First-principles data

Compound & Space group & Functional & Refractive index extrapolated to infinite wavelength & Optical permittivity ε$_{opt}$ & Refractive index at 589 nm & Birefringence Δn at long wavelengths & Refractive-index anisotropy at 589 nm & Absorption threshold for vertical transitions at α = 1 μm⁻¹ [eV] \\
\hline
C$_{6}$H$_{16}$I$_{4}$N$_{2}$Pb & P2$_{1}$/c & r²SCAN shifted to the HSE06 gap + SOC & 2.02 & 4.08 & 2.18 & 0.090 & 0.117 & 2.02 \\